First-principles data

Task: estimate the GW (G0W0 from r²SCAN) result for NaLaIn2Cl6 [R3].
Answer: calculated electronic band gap 6.65 eV

Task: estimate the GGA-PBEsol result for B4P2BiSb [P-4m2, No. 115].
Answer: isotropic shear modulus μ (Hill approximation) 99.60 GPa, VRH Young's modulus 236.3 GPa, elastic tensor component C11 278.5 GPa, elastic tensor component C12 27.45 GPa, elastic tensor component C13 69.62 GPa and elastic tensor component C33 238.5 GPa

Task: estimate the vdW-DF3-opt1 result for NbVB2 [Amm2, No. 38].
Answer: formation energy -0.79 eV atom⁻¹

Q: What does OFR2 give for TaMo3CN [Cm, No. 8]?
A: The electronic density of states near the Fermi level (within about 0.2 eV) is 0.549 states/eV per atom.

Task: estimate the GGA-PBEsol result for Ti5VC3N3 [P3m1, No. 156].
Answer: elastic tensor component C33 546.3 GPa, elastic tensor component C44 221.5 GPa, polycrystalline Poisson's ratio ν (Hill average) 0.209, longitudinal wave velocity of the polycrystalline aggregate 10.29 km/s, transverse wave speed c_T in a polycrystalline solid 6.236 km/s and Debye temperature from elastic wave velocities 971.8 K

Q: What does GGA-PBEsol give for ScInSe2 [Amm2]?
A: The volume per atom is 21.9 Å³/atom.

Task: estimate the optB88-vdW result for K3Bi3Te2SSe3 [Cm].
Answer: calculated electronic band gap 1.12 eV

Task: estimate the PBEsol+D3(BJ) result for NaScOsH6 [F-43m, No. 216] (remark: without LO-TO splitting).
Answer: highest Γ-point phonon frequency 2006 cm^-1